Computed values

MoWHf2N4 in C2/m, at 4.5 GPa by r²SCAN -> density of states within about 0.2 eV of the Fermi energy 0.231 states/eV per atom
NiAs-type CrSb in P63/mmc, at 15 GPa by PBE -> density of states within about 0.2 eV of the Fermi energy 0.539 states/eV per atom, spin polarization near the Fermi level 23.16 %, maximum atom-resolved spin moment 2.942 μ_B [experiment: CrSb (P63/mmc) at ambient pressure: ordered moment = 2.7 μB (for Cr, 298 K, neutron diffraction)]
AuCu3-type Pd3Lu by r²SCAN -> density of states within about 0.2 eV of the Fermi energy 0.467 states/eV per atom, Fermi velocity averaged over the Fermi surface 4.783 10⁵ m/s
InAu4P in F-43m by rSCAN (remark: doubtful) -> density of states within about 0.2 eV of the Fermi energy 0.381 states/eV per atom
cubic perovskite RuCaO3 by PBE (remark: doubtful) -> density of states within about 0.2 eV of the Fermi energy 0.433 states/eV per atom
Sr2MnFeO6 in P4/mmm, +1.6% biaxial strain in the (100) plane, other dimensions held by PW91 -> density of states within about 0.2 eV of the Fermi energy 0.224 states/eV per atom, spin polarization near the Fermi level 38.31 %, maximum atom-resolved spin moment 3.118 μ_B, strain energy 6.782 meV per atom, mean in-plane stress σ∥ (positive = tensile) 5.542 GPa
VMoTe4, sheet by PBE (remark: doubtful) -> density of states within about 0.2 eV of the Fermi energy 0.703 states/eV per atom
Pb2AlPd3Br2 in Imm2, at 3 GPa by rev-vdW-DF2 -> density of states within about 0.2 eV of the Fermi energy 0.349 states/eV per atom
NiRu3 in Pmmm, +2% biaxial strain in the (001) plane, other dimensions held by PBEsol -> density of states within about 0.2 eV of the Fermi energy 1.257 states/eV per atom, Fermi velocity averaged over the Fermi surface 3.671 10⁵ m/s, strain energy 21.23 meV per atom, mean in-plane stress σ∥ (positive = tensile) 13.28 GPa
Pt3Fe2Mn in P4/mmm by PBE -> density of states within about 0.2 eV of the Fermi energy 0.688 states/eV per atom, spin polarization near the Fermi level -37.04 %, maximum atom-resolved spin moment 3.687 μ_B
L21 Co2FeSi by PBE (remark: doubtful) -> density of states within about 0.2 eV of the Fermi energy 0.751 states/eV per atom, spin polarization near the Fermi level -52.70 %
Sn2InAu in P4mm, +1.5% biaxial strain in the (001) plane, other dimensions held by PBEsol (remark: doubtful: the k-mesh, or the interpolation on it, may be too coarse) -> density of states within about 0.2 eV of the Fermi energy 0.466 states/eV per atom, Fermi velocity averaged over the Fermi surface 7.971 10⁵ m/s